Simulation summary

PBEsol on r²SCAN+rVV10 geometries predicts that a t-HfO2 (101) slab in vacuum (P42/nmc, 5 cation layers) (indexing cell 3.6 Å × 3.6 Å × 5.2 Å, H2O uptake of 6 per 45 Å² per side) (remark: the same calculation in r2SCAN+rVV10 missed its lab check) has a surface energy per unit area (mean of both faces, relative to the crystal and free H2O at 0 K) of -0.92 J/m2 and an E_ads per H2O on the clean slab (negative if exothermic) of -1.005 eV. LDA on r²SCAN+rVV10 geometries gives a free-standing (100) film of 6 cation layers cut from polar orthorhombic (Pca21) ZrO2 (polar axis c, with 1 × (O replaced by 2 F) on each face per 26 Å² cell) (remark: not checked against measurements) a surface energy per unit area (mean of both faces, relative to the crystal and free HF and H2O at 0 K) of -0.01 J/m2, a formation energy relative to bulk monoclinic P21/c and gas-phase HF and H2O at 0 K of 37.9 meV per cation, a bulk energy difference ΔE, parent phase minus monoclinic (P21/c) phase of 40.1 meV per cation, a substitution energy per O replaced with 2 F, relative to the clean slab, with HF as reactant and H2O as by-product (negative if exothermic) of -2.804 eV and an abs(E_vac(top face) − E_vac(bottom face)) of 0.00 eV. HSE06 on r²SCAN+rVV10 geometries predicts that a free-standing (010) film of 2 cation layers cut from polar orthorhombic (Pca21) Hf0.5Zr0.5O2 (polar axis c, Hf and Zr in alternate planes, with 2 H2O taken up on each face per 27 Å² cell) (remark: the same calculation in r2SCAN+rVV10 missed its lab check) has a surface energy per unit area (mean of both faces, relative to the crystal and free H2O at 0 K) of -0.03 J/m2.